Simulation summary

formula; space group; system; functional; remark; result
MoTe; P63/m; -; r²SCAN+rVV10; -; atomic volume 26 A^3/atom
Ta2MoFe6; I41/amd; -; r2SCAN; -; total magnetic moment per atom 1.6 Bohr magnetons per atom
Zr2TaTc2C3; I4/mmm; -; r2SCAN; -; atomic volume 13 A^3/atom
BiPd2ZrS6; P-3m1; -; r²SCAN+rVV10; -; atomic volume 22 A^3/atom
Fe4CoNi3; Im-3m; -; r2SCAN; -; enthalpy of formation 0.0 eV/atom
Cr2Te3; P-31c; -; r²SCAN with spin-orbit coupling, self-consistent; -; "self-consistent r2SCAN magnetocrystalline anisotropy constant K 1.01 MJ/m³; magnetocrystalline anisotropy energy per magnetic site in r2SCAN with self-consistent spin-orbit coupling 0.407 meV"
TiCrGe; Pnma; (112) surface; r2SCAN; -; E_surf 1.8 J/m2
Mo9Ge; C2/m; -; PBEsol; -; enthalpy of formation 0.0 eV/atom
Ni3Pd2Cu(103); P4/mmm; -; r2SCAN; -; WF 4.8 eV
Ba3Nb16O23; Cmmm; -; r2SCAN; -; compression modulus 195 GPa
TbZrVO6; P-1; -; r2SCAN; -; "ρ_calc 6.24 g/cc; energy relative to the most stable decomposition products 53 meV/atom"
CaY3H8; Pm-3m; -; r2SCAN; the crystal is unstable; ΔE for H2 release 1.76 eV per molecule
LiSi2N3; Cmc21; -; derived from r²SCAN and from AFQMC on cohesion (with the RPA's size correction); -; cohesive energy density from auxiliary-field quantum Monte Carlo 0.580 eV/Å³
CoRuBO5; C2/c; -; r²SCAN+U; -; atomic volume 10 A^3/atom
MnCu3Al4; R-3m; -; r2SCAN; -; "largest atomic magnetic moment 3.87 Bohr magnetons; spontaneous magnetization 0.00 T; abs(P(E_F)) 0.00 %; energy by which FM order is favored over the best competing order -13 meV per magnetic atom"
V7O9; R3c; -; r²SCAN+U; -; theoretical smallest valence-to-conduction band separation at the same k-point 0.62 eV
Zn2InCrS5; Pm; -; r²SCAN+rVV10; -; "ρ_calc 4.08 g/cc; energy relative to the most stable decomposition products 51 meV/atom; cohesive energy per atom 3.70 eV/atom"
NaSnBr3; R3c; -; r²SCAN+rVV10; -; "G-modulus 3.2 GPa; Young's modulus 8.8 GPa"
InGe3N3; P21/m; -; r2SCAN; -; total magnetic moment per atom 0.0 Bohr magnetons per atom
Lu4FeCo3C4; P-4m2; -; r2SCAN; -; "G-modulus 72 GPa; Young's modulus 183 GPa"
Mg2InRuO6; R3; -; HSE06; -; theoretical bandgap 2.7 eV
ScHf2B2; P4/mbm; -; r2SCAN; -; total magnetic moment per atom 0.0 Bohr magnetons per atom
SrCuAsF7; P63mc; -; r2SCAN; -; atomic volume 16 A^3/atom
Ta2VNi6Ga3; P63/mmc; -; r2SCAN; -; "largest atomic magnetic moment 1.18 Bohr magnetons; spontaneous magnetization 0.00 T; abs(P(E_F)) 0.00 %; energy by which FM order is favored over the best competing order -13 meV per magnetic atom"
Ba3Os2C4; Cmmm; -; a learned potential, on a structure that the potential relaxed and DFT didn't; -; "mean atomic volume of the structure optimised with a machine-learned potential and not with DFT 23.06 A^3/atom; energy of formation ΔE_f from a machine-learned interatomic potential at the geometry optimized with that potential rather than DFT 0.321 eV/atom; ML-potential decomposition energy (negative if stable, structure relaxed by the potential and not by DFT) 409 meV/atom"
AcSbS3; P212121; -; r²SCAN+rVV10; -; "ρ_calc 5.85 g/cc; energy relative to the most stable decomposition products -23 meV/atom; cohesive energy per atom 4.63 eV/atom"
HfNbO4; I41md; -; PBEsol; -; "largest atomic magnetic moment 0.45 Bohr magnetons; spontaneous magnetization 0.16 T; abs(P(E_F)) 90 %; energy by which FM order is favored over the best competing order 19 meV per magnetic atom"
Li2Ca2NdLuF12(11-21); P3; -; r2SCAN; -; E_surf 0.8 J/m2
Os2FeSi; Fm-3m; -; r2SCAN; -; "ρ_calc 14.94 g/cc; cohesive energy per atom 6.56 eV/atom; Fermi-level density of states 0.547 per eV per atom"
InRhTiO5; R3m; -; r2SCAN; -; "ρ_calc 6.02 g/cc; energy relative to the most stable decomposition products 241 meV/atom; cohesive energy per atom 5.21 eV/atom; Fermi-level density of states 0.19 per eV per atom"
Pd6Si; Cmcm; -; PBEsol+DMFT at 600 K with a fixed double counting; -; magnetic-ion contribution to the states at the poorer edge of the DMFT gap (0 if there is no gap or a wide band sets it) 0.00 %
Mn3Te4; C2/m; -; r2SCAN; -; theoretical bandgap 0.0 eV